Simulation summary

MgIn₁₀O₁₆ (R3m, rhombohedral) / Boltzmann equation in r2SCAN / ratio of largest to smallest principal lattice thermal conductivity at room temperature from the phonon Boltzmann equation at the r²SCAN level 1.38 / minimum principal component of κ_ph(300 K) from the BTE at the r²SCAN level 5.75 W/(m·K) / r2SCAN average phonon linewidth-to-frequency ratio at room temperature 1.6 % / r2SCAN BTE lattice thermal conductivity at room temperature, averaged over x, y and z 7.20 W/(m·K)
AgGaSnS₄ (I4̄, tetragonal) / Boltzmann equation in r2SCAN+rVV10 / ratio of largest to smallest principal lattice thermal conductivity at room temperature from the phonon Boltzmann equation at the r²SCAN level 1.03 / minimum principal component of κ_ph(300 K) from the BTE at the r²SCAN level 2.56 W/(m·K) / mean phonon Γ/ω (r2SCAN+vdW, 300 K) 1.5 % / r2SCAN BTE lattice thermal conductivity at room temperature, averaged over x, y and z 2.58 W/(m·K)
Cu₂GaS₃ (Cc, monoclinic) / Boltzmann equation in r2SCAN (remark: without scattering by electrons; metallic, and in good metals electrons carry most of the heat; the lattice part leaves out scattering by electrons, so may be too high) / ratio of largest to smallest principal lattice thermal conductivity at room temperature from the phonon Boltzmann equation at the r²SCAN level 1.16 / minimum principal component of κ_ph(300 K) from the BTE at the r²SCAN level 15.89 W/(m·K) / r2SCAN BTE lattice thermal conductivity at room temperature, averaged over x, y and z 16.88 W/(m·K)
V2OF5 (P1) / Boltzmann equation in r2SCAN (remark: without scattering by spins) / ratio of largest to smallest principal lattice thermal conductivity at room temperature from the phonon Boltzmann equation at the r²SCAN level 1.47 / minimum principal component of κ_ph(300 K) from the BTE at the r²SCAN level 5.41 W/(m·K) / r2SCAN direction-averaged lattice thermal conductivity κ_L at room temperature 6.37 W/(m·K)
Gd₅Y₃O₁₂ (I2₁2₁2₁, orthorhombic) / Boltzmann equation in r2SCAN (remark: without scattering by spins) / ratio of largest to smallest principal lattice thermal conductivity at room temperature from the phonon Boltzmann equation at the r²SCAN level 1.04 / minimum principal component of κ_ph(300 K) from the BTE at the r²SCAN level 9.54 W/(m·K) / r2SCAN direction-averaged lattice thermal conductivity κ_L at room temperature 9.8 W/(m·K)
Cu₂GeTe₂S (Imm2, orthorhombic) / Boltzmann equation in r2SCAN+rVV10 (remark: without scattering by electrons; metallic, and in good metals electrons carry most of the heat; the lattice part leaves out scattering by electrons, so may be too high) / ratio of largest to smallest principal lattice thermal conductivity at room temperature from the phonon Boltzmann equation at the r²SCAN level 1.24 / minimum principal component of κ_ph(300 K) from the BTE at the r²SCAN level 3.42 W/(m·K) / r2SCAN BTE lattice thermal conductivity at room temperature, averaged over x, y and z 3.83 W/(m·K) / orientationally averaged lattice contribution to the thermal conductivity for a crystallite size of 20 nm at room temperature (vdW-corrected r2SCAN) 1.31 W/(m·K)
CuHg2BSe4 (I-4) / Boltzmann equation in r2SCAN (remark: without scattering by electrons) / ratio of largest to smallest principal lattice thermal conductivity at room temperature from the phonon Boltzmann equation at the r²SCAN level 1.18 / minimum principal component of κ_ph(300 K) from the BTE at the r²SCAN level 0.62 W/(m·K) / r2SCAN direction-averaged lattice thermal conductivity κ_L at room temperature 0.69 W/(m·K)
SrAs₂P (C2/m, monoclinic) / Boltzmann equation in r2SCAN (remark: without scattering by electrons) / ratio of largest to smallest principal lattice thermal conductivity at room temperature from the phonon Boltzmann equation at the r²SCAN level 2.03 / minimum principal component of κ_ph(300 K) from the BTE at the r²SCAN level 1.82 W/(m·K) / r2SCAN direction-averaged lattice thermal conductivity κ_L at room temperature 2.75 W/(m·K)
stannite Cu2HgGeTe4 (I-42m) / Boltzmann equation in r2SCAN+rVV10 (remark: without scattering by electrons) / ratio of largest to smallest principal lattice thermal conductivity at room temperature from the phonon Boltzmann equation at the r²SCAN level 1.30 / minimum principal component of κ_ph(300 K) from the BTE at the r²SCAN level 2.23 W/(m·K) / direction-averaged lattice thermal conductivity κ_L at room temperature from dispersion-corrected r2SCAN 2.67 W/(m·K)
Mg₃In₂Se₆ (R3, rhombohedral) / Boltzmann equation in r2SCAN / ratio of largest to smallest principal lattice thermal conductivity at room temperature from the phonon Boltzmann equation at the r²SCAN level 1.16 / minimum principal component of κ_ph(300 K) from the BTE at the r²SCAN level 3.61 W/(m·K) / r2SCAN average phonon linewidth-to-frequency ratio at room temperature 1.3 % / r2SCAN BTE lattice thermal conductivity at room temperature, averaged over x, y and z 3.81 W/(m·K)
Ga₄Bi₃As (I4̄2m, tetragonal) / Boltzmann equation in r2SCAN+rVV10 (remark: without scattering by electrons; metallic, and in good metals electrons carry most of the heat; the lattice part leaves out scattering by electrons, so may be too high) / ratio of largest to smallest principal lattice thermal conductivity at room temperature from the phonon Boltzmann equation at the r²SCAN level 1.27 / minimum principal component of κ_ph(300 K) from the BTE at the r²SCAN level 8.74 W/(m·K) / direction-averaged lattice thermal conductivity κ_L at room temperature from dispersion-corrected r2SCAN 10.3 W/(m·K)
MnScO3 (P21/c) / Boltzmann equation in r2SCAN (remark: without scattering by spins) / ratio of largest to smallest principal lattice thermal conductivity at room temperature from the phonon Boltzmann equation at the r²SCAN level 1.43 / minimum principal component of κ_ph(300 K) from the BTE at the r²SCAN level 2.52 W/(m·K) / r2SCAN direction-averaged lattice thermal conductivity κ_L at room temperature 3.16 W/(m·K)